rutile germanium oxide, As_Ge center, charge 0, spin 1/2, about D2h symmetry, nucleus: O with 3 Ge at 1.88 to 1.89 Å, 4.35 Å from the atom with the most spin, mean of 2 alike / HSE06 (remark: this charge is never the stable one) / ¹⁷O HFC principal value A_ii (lowest in magnitude): -16.8 MHz / ¹⁷O A-tensor eigenvalue of intermediate magnitude: -16.9 MHz / oxygen-17 hyperfine interaction tensor eigenvalue farthest from zero: -22.0 MHz / core spin-polarisation contribution to A_iso(¹⁷O): 0.99 MHz